Computed values

Formula  Space group  Case  Theory  Remark  Result  lab value
magnesium cadmium zinc oxide (Mg3CdZn2O6)  P3m1  nitrogen atom occupying an oxygen lattice site (site 4 of 6), site fraction 1/18  GGA-PBE  doubtful  net spin moment of the cell 0.314 μB; largest spin moment on one atom 0.097 μB  -
aluminium nitride (AlN)  -  (001) thin film, slab thickness of about 8 Å  revPBE  -  computed band gap 3.35 eV  -
In3As2Sb(100) surface  I-4m2  6.6 Å slab  GGA-PBEsol  -  mean distance to the nearest neighbour 2.669 Å; distance between the film's outermost nuclei 5.165 Å; shortest distance between two atoms 2.630 Å  -
boron nitride (BN)  P-6m2  neutral vacancy on the nitrogen sublattice (site 1 of 2), 36-atom simulation cell  LDA  -  net spin moment of the cell 0.905 μB; largest spin moment on one atom 0.175 μB  -
arsenic(III) selenide (As2Se3)  P21/c  -  PBE+D3(BJ)  -  computed smallest direct gap 1.101 eV  As2Se3 (phase not stated): smallest direct gap 2.0 eV (single crystal, 300 K, optical absorption)
cubic BaCl2  Fm-3m  (111) surface, 12.8 Å film  LDA  -  electron affinity 2.30 eV  -
titanium molybdenum silicide (Ti2MoSi6)  C222  (001) face, 6.5 Å slab  GGA-PBEsol  -  mean distance to the nearest neighbour 2.550 Å; distance between the film's outermost nuclei 4.381 Å; shortest distance between two atoms 2.538 Å  -
intermetallic PdPb2(101) surface  I4/mcm  11.3 Å slab  PET-MAD-S 1.6 (machine-learned potential)  -  surface energy 0.58 J/m2  -